DFT results

At the r2SCAN level, indium incorporated on the aluminum sublattice in GaAl3P4 (P-43m) (chemically ordered alloy) shows a distance from the In atom to its nearest neighbour, P (charge 0) of 2.50 Å and a displacement of the In atom from the lattice site (charge 0) of 0.00 Å.